Calculations on a sheet of Mo2NbO11Ta (No. 160) (1L) with PBE+D3(BJ) yield a cleaving energy of 0.5 J/m². Calculations on a (001) slab of AuHf2 (No. 139) (t_film = 11.7 Å) with DFT-PBE yield a DOS within ~0.2 eV of EF of 1.480 states/eV per atom. Calculations on substitutional Hg on the Ag site in AgCu3O2 (No. 166) (on 1 of 4 sublattice sites) with DFT-PBE yield a ΔE_sub of 0.1 eV. With DFT-PBEsol, we obtain for a (11-20) slab of ordered In0.5Ga0.5N (No. 156) (t_film = 8.4 Å) a surface formation energy of 1.4 J/m². With DFT (LDA), we obtain for a (100) slab of γ-CuTi (t_film = 4.7 Å) a work function of 3.4 eV. Calculations on the (010) surface of Ga2GeSiO7 (Cm) (12.4 Å film) with HSE06@PBE yield a calculated Eg^dir of 4.667 eV. Calculations on CrMoN6Ti4 (No. 12) with DFT-PBEsol yield a V/N of 9 Å³ per atom. Calculations on substitutional Rb on the Ba site in MgCu2-type BaRh2 (on 1 of 8 sublattice sites) with DFT-r2SCAN yield a DOS within ~0.4 eV of EF of 1.275 states/eV per atom. With DFT-PBEsol, we obtain for a neutral vacant O site (next to 1 Si and 2 Sn) in ordered Sn0.5Si0.5O2 (No. 65) (+1% biaxial strain in the (001) plane ({001} in the parent tetragonal cell), 24-atom supercell) a mean outward relaxation of the nearest neighbours around the defect of -0.101 Å and a max. displacement of host atoms of 0.222 Å. Calculations on a neutral La-on-Gd antisite in LaGdH6 (R-3m) (32-atom cell) with DFT-PBEsol yield a DOS within ~0.4 eV of EF of 0.111 states/eV per atom, a spin polarisation near the Fermi level of -79.43 %, a net spin magnetisation per cell of 20.76 μ_B and a largest single-site spin moment (m_max) of 6.877 μ_B. Calculations on Na3MnCPO7 (P21/m) with DFT-PBEsol yield a largest single-site spin moment (m_max) of 4.375 μ_B. With DFT-PBE, we obtain for substitutional Ca on the Cs site in Cs2SeBr6 (cesium hexabromoselenate(IV)) (No. 225) (on 1 of 8 sublattice sites) (remark: doubtful: it includes the strain energy of another functional's geometry) a ΔE_sub of -0.1 eV. With rev-vdW-DF2, we obtain for a sheet of BrNiS (No. 59) (number of layers: 2) a DOS within ~0.2 eV of EF of 0.634 states/eV per atom. Calculations on a (100) slab of CoCuO4 (No. 65) (t_film = 12.1 Å) with DFT-PBEsol yield an average nearest-neighbor distance ⟨dNN⟩ of 1.816 Å, a separation of the film's two opposite outermost atomic planes of 11.45 Å and a shortest interatomic distance of 1.692 Å. With DFT-PBEsol, we obtain for a (100) slab of Al2N3Y (No. 11) (t_film = 5.6 Å) a surface formation energy of 3.0 J/m². With DFT-r2SCAN, we obtain for a (010) slab of ordered In0.75Ga0.25As0.5Sb0.5 (No. 8) (t_film = 6.6 Å) an average nearest-neighbor distance ⟨dNN⟩ of 2.601 Å, a separation of the film's two opposite outermost atomic planes of 5.138 Å and a shortest interatomic distance of 2.419 Å. With DFT-PBE, we obtain for ordered Si1.5Ge0.5N2O (No. 1) (remark: doubtful: it includes the strain energy of another functional's geometry) a formation energy from the elements of -1.3 eV atom⁻¹. Calculations on substitutional N on the O site (site 2 of 3) in theta-aluminium oxide (x_N = 16.7%) with TASK yield a net spin magnetisation per cell of 1 μ_B and a largest single-site spin moment (m_max) of 0.322 μ_B. Calculations on a neutral N vacancy in Y3AlN4 (P-43m) (32-atom cell) with DFT-r2SCAN yield a max. displacement of host atoms of 0.242 Å. With DFT-PBEsol, we obtain for ordered Sn0.25Si0.25Ge0.5 (No. 42) a formation energy from the elements of 0.2 eV atom⁻¹. Calculations on AlBiNi2 (No. 31) with RPBE yield a DOS within ~0.2 eV of EF of 0.533 states/eV per atom. Calculations on neutral Li in an interstitial position in S3SeTe2Zn6 (No. 25) (24-atom supercell) with DFT-PBEsol yield a max. displacement of host atoms of 0.163 Å. With DFT-PBE, we obtain for a sheet of MoS3Se3W2 (remark: doubtful) an ionisation energy of 5.3 eV. Calculations on substitutional In on the Ga site in wurtzite gallium(III) phosphide (No. 186) (on 1 of 18 sublattice sites) with PET-MAD-S 1.6 (machine-learned potential) yield a ΔE_sub of 0.5 eV.